orthorhombic Ga7Fe5Nd (101) surface (space group Imm2, orthorhombic) by r2SCAN => E_surf 1.40 J/m2